First-principles data

r2SCAN+U run on KCuMnF6 in I4/mmm, #139 (remark: the magnetic order is undecided) finished: maximum local magnetic moment = 3.32 μB, volume magnetization μ0M = 0.37 T, Fermi-level spin polarization magnitude = 64 %, magnetic energy difference ΔE = E_other − EFM (lowest-energy other order) = -30 meV per magnetic atom
r2SCAN+rVV10 run on Gd2Ta2C3 in R-3m, #166 finished: maximum local magnetic moment = 7.01 μB, volume magnetization μ0M = 0.00 T, Fermi-level spin polarization magnitude = 0.0 %, magnetic energy difference ΔE = E_other − EFM (lowest-energy other order) = -39 meV per magnetic atom
r2SCAN+rVV10 run on CsEuBr2Cl in Pnma, #62 finished: maximum local magnetic moment = 6.86 μB, volume magnetization μ0M = 0.44 T, magnetic energy difference ΔE = E_other − EFM (lowest-energy other order) = 1 meV per magnetic atom
DFT (r2SCAN) run on EuGaAl in P63/mmc, #194 finished: maximum local magnetic moment = 6.82 μB, volume magnetization μ0M = 1.14 T, Fermi-level spin polarization magnitude = 69 %, magnetic energy difference ΔE = E_other − EFM (lowest-energy other order) = 25 meV per magnetic atom
r2SCAN+U run on LiCr2F6 in P1 finished: maximum local magnetic moment = 3.13 μB, volume magnetization μ0M = 0.77 T, magnetic energy difference ΔE = E_other − EFM (lowest-energy other order) = 2.4 meV per magnetic atom
r2SCAN+U run on K3Cr4F12 in Pmm2 finished: maximum local magnetic moment = 3.17 μB, volume magnetization μ0M = 0.64 T, magnetic energy difference ΔE = E_other − EFM (lowest-energy other order) = 8 meV per magnetic atom
r2SCAN+U run on V5O8 in C2/m, #12 finished: maximum local magnetic moment = 1.47 μB, volume magnetization μ0M = 0.76 T, magnetic energy difference ΔE = E_other − EFM (lowest-energy other order) = 6 meV per magnetic atom
DFT (r2SCAN) run on Sc5MnGe3 in P63/mcm, #193 finished: maximum local magnetic moment = 4.01 μB, volume magnetization μ0M = 0.16 T, Fermi-level spin polarization magnitude = 34 %, magnetic energy difference ΔE = E_other − EFM (lowest-energy other order) = 65.9 meV per magnetic atom
DFT (r2SCAN) run on Mn6PdBi6 in P-62m, #189 finished: maximum local magnetic moment = 4.15 μB, volume magnetization μ0M = 0.91 T, Fermi-level spin polarization magnitude = 7 %, magnetic energy difference ΔE = E_other − EFM (lowest-energy other order) = 70 meV per magnetic atom
DFT (r2SCAN) run on Li3Mn2GeP in P4mm, #99 finished: maximum local magnetic moment = 3.80 μB, volume magnetization μ0M = 0.00 T, magnetic energy difference ΔE = E_other − EFM (lowest-energy other order) = -355 meV per magnetic atom
r2SCAN+U run on Na3Li5Fe4O12 in C2/m finished: maximum local magnetic moment = 3.25 μB, volume magnetization μ0M = 0.00 T, magnetic energy difference ΔE = E_other − EFM (lowest-energy other order) = -63 meV per magnetic atom
BEEF-vdW run on MnSbO2(OH) in Cc finished: maximum local magnetic moment = 4.01 μB, volume magnetization μ0M = 0.00 T, magnetic energy difference ΔE = E_other − EFM (lowest-energy other order) = -46 meV per magnetic atom